Calculated properties

* tetragonal Sc$_{4}$As$_{2}$PSe (P4/mmm): MS-PBEl V/N 20.4 Å³/atom
* orthorhombic Zr$_{2}$BC (Cmcm), lattice parameters set to Zr$_{2}$BN values: DFT-r2SCAN mean nearest-neighbour distance 2.162 Å, average C-site bond length (6 nearest neighbors) 2.306 Å
* rhombohedral ScInS$_{2}$ (R$\bar{3}$m): DFT-PBEsol stiffness matrix element C33 110.8 GPa, stiffness matrix element C44 28.48 GPa, Poisson's ratio from the Hill-averaged bulk and shear moduli 0.258, speed of sound (longitudinal, polycrystalline) 4.733 km s⁻¹, polycrystalline shear wave velocity 2.704 km s⁻¹, elastic Debye temperature θ$_{D}$ 321.1 K
* monoclinic C$_{3}$H$_{3}$BrN$_{2}$O$_{3}$ (P2$_{1}$/m): rVV10 formation energy per atom -0.15 eV per atom